DFT results

rev-vdW-DF2//r2SCAN+rVV10 gives the reaction Mo(NtBu)2(NMe2)2 → Mo(NtBu)2(NMe2)* + NMe2* (Mo(NtBu)2(NMe2)2 = bis(tert-butylimido)bis(dimethylamido)molybdenum) at a full inhibitor layer of bis(dimethylamino)dimethylsilane (bound by SiMe2(NMe2)2 → SiC4H12N* + C2H6N*; 1.3 per nm²), less one molecule per cell, on bare W(110) (1.48 nm² cell) (remark: not checked against measurements; the inhibitors move aside, over an unknown barrier) a reaction energy (from the separated reactants to the adsorbed products) of -3.37 eV.
optB88-vdW//rev-vdW-DF2 predicts that the reaction 2 Co(CO)4(g) + 1/2 Si2Cl6(g) + 3/2 H2(g) → Co2Si(s) + 8 CO(g) + 3 HCl(g) (remark: this method missed its lab check, putting depositions too far uphill) has an electronic reaction energy of 5.77 eV, a reaction free energy with each gas at 1 bar (200 °C) of 0.90 eV, a reaction free energy with each gas at 1 bar (300 °C) of -0.03 eV and a reaction free energy with each gas at 1 bar (400 °C) of -0.95 eV.
scalar-relativistic MP2 gives an isolated neutral He–I atom pair (head-on approach along the lowest potential curve found, at the stated c.m. energy) (remark: not checked against measurements) a distance of closest approach (at 1000 eV) of 0.290 Å and a distance of closest approach (at 3000 eV) of 0.1662 Å.
rev-vdW-DF2 predicts that W (single atom) / free-standing pristine 1L 1H-TaS₂ (remark: not checked against measurements) has a barrier to pass through the sheet from where it lands of 1.96 eV and a barrier to pass through the sheet from its deepest site of 2.55 eV.
PBE0-D3(BJ)//ωB97X-D3(BJ) gives the gas-phase ion-pair formation e⁻ + GaH2(SMe) → GaH(SMe)⁺ + H⁻ + e⁻ (remark: not checked against measurements) a thermochemical threshold energy at 0 K of 9.52 eV.
r2SCAN+rVV10 predicts that the reaction Si3H8(g) + H* → SiH3* + Si2H6(g) (exchange with a surface group; the molecule's Si atom gives one of its own H atoms to the leaving group, and takes the surface's) at a surface Si atom on H-terminated Si(001)-(2×1) under −1.5% in-plane strain (surface supercell of 2.29 nm²) has a Si-Si distance at the transition state (a bond that the reaction forms) of 3.50 Å, a Si-H distance at the transition state (a bond that the reaction forms, shorter of two) of 1.60 Å, a Si-H distance at the transition state (a bond that the reaction forms, longer of two) of 2.08 Å, a Si-Si distance at the transition state (a bond that the reaction breaks) of 2.87 Å, a Si-H distance at the transition state (a bond that the reaction breaks, shorter of two) of 1.52 Å and a Si-H distance at the transition state (a bond that the reaction breaks, longer of two) of 1.71 Å.
LAK with a full core hole on r2SCAN geometries gives an O atom (neighbours In at 2.05 Å (which has 6 O), In at 2.06 Å (6 O), In at 2.34 Å (6 O)) in InGaZnO₄ (amorphous, quench rate = 3 K/ps) (non-defective cell, melt-quench realization 4, spectrum broadened by 1 eV, photon energies calibrated using the experimental ZnO peak) (remark: not checked against measurements; a learned potential made the glass) a peak cross-section of the O K-edge absorption (1st of 3 peaks) of 1.06 Mb, a peak cross-section of the O K-edge absorption (2nd of 3 peaks) of 0.74 Mb and a peak cross-section of the O K-edge absorption (3rd of 3 peaks) of 0.41 Mb.
ωB97X-D3(BJ) predicts that gaseous ZnMe(OEt)⁻ (doublet, anion of: ethoxo(methyl)zinc) (remark: the ion is at best metastable) has a Zn-C distance (center to ligand) of 2.028 Å, a Zn-O distance of 1.904 Å and a C-Zn-O angle of 123 degrees.
rev-vdW-DF2//r2SCAN+rVV10 predicts that the reaction Y* + 3 F* + 2 C2H6(g) → Y vacancy + YF(C2H5)2(g) + 2 HF(g) at a top Y atom (originally bonded to 8 F) on YF3(010) (1.66 nm² cell) (remark: r2SCAN+rVV10 missed its lab check on which materials etch) has an overall reaction energy per atom removed of 10.93 eV.
r2SCAN gives a Si dangling bond (backed by three O) with added O near the interface of SiO2 on Si(001) (depth in a-SiO₂ = 3.1 Å, relative to interface 1) (remark: one site in one model; the site was built around H, so may be tight; a lower structure may be missing; the defect moves or rebonds away from this site; not checked against measurements) a binding energy (positive if bound) relative to a free O atom (charge -1 before and after) of 7.76 eV, a binding energy (positive if bound) relative to a free O atom (Fermi level at the VBM of Si) of 6.46 eV, a binding energy (positive if bound) relative to a free O atom (Fermi level at mid-gap of Si) of 6.84 eV and a binding energy (positive if bound) relative to a free O atom (Fermi level at the CBM of Si) of 7.22 eV.
HSE06 on r2SCAN geometries predicts that Ga dissolved interstitially in a-Si:H with 10% H (EF halfway between the valence and conduction band edges) (remark: not checked against measurements; a learned potential made the glass; the cell was lower at charge 0, which isn't counted) has a most stable charge state of 1 e.
ωB97X-D3(BJ) gives gaseous SiMe(NH2)2⁺ (singlet, cation of: diamido(methyl)silicon) a Hirshfeld charge on the Si atom of 0.70 e, a Hirshfeld charge on the methyl ligand of 0.11 e and a Hirshfeld charge on each amido ligand of 0.10 e.
harmonic transition-state theory on rev-vdW-DF2 gives the surface step H₂O* + Cl* ⟶ HCl* + OH* on Al₃Ti(110) terminated by Al (remark: this method missed its lab check on barriers; a lower minimum lies just before the saddle) a log10 of the forward rate constant in s⁻¹ (200 °C, per site at unit coverages) of 7.7, a log10 of the forward rate constant in s⁻¹ (300 °C, per site at unit coverages) of 8.4 and a log10 of the forward rate constant in s⁻¹ (400 °C, per site at unit coverages) of 8.9.
PBE0-D3(BJ)/SMD//B3LYP-D4 gives the oxidative attack of aqueous HO₂⁻ on the Ge–Si bond of the GeH₂(SiH₃)–SiH₃ cluster model of SiGe (extra explicit H2O: 6, etchant: 1 mol/L, reaction type: multistep oxidation) (remark: this method missed its lab check; the change with temperature is unreliable; ωB97M-V's barriers for Ge and SiGe are far above those from measured etch rates) a log10 of the Eyring rate per bond in s⁻¹ (80 °C, 1 mol/L of etchant) of 4.7.
r2SCAN gives an O atom (bonded to 1 Ga and 2 Zn; 2.68 Å from the defect) at an O vacancy holding one H (charge -1; as H on metal; the missing O was bonded to 2 Ga and 1 Zn; nearest metals Ga at 1.2 Å, Ga at 1.8 Å, Zn at 2.5 Å, Ga at 3.3 Å and Ga at 3.3 Å) in amorphous Ga-Zn-O with Ga:Zn = 5:1 (remark: such values missed their lab check; a learned potential made the glass; metals trap two of the electrons, and in HSE06 such forms are almost never as stable as charge +1) a quadrupole coupling C_Q of ¹⁷O of 5.63 MHz and a field-gradient asymmetry η of 0.23.
r2SCAN+rVV10 predicts that a supported In_6 cluster on a graphene sheet (most stable configuration found, no reaction with the surface) (remark: this method missed its lab check) has a binding energy per atom against isolated adatoms (positive if bound) of 0.86 eV, an energy to detach one atom as an isolated adatom of 1.68 eV, a binding energy per atom against free atoms (positive if bound) of 1.72 eV, an energy to split into adsorbed clusters of 4 and 2 atoms of 2.31 eV and an energy to split into adsorbed clusters of 3 and 3 atoms of 2.89 eV.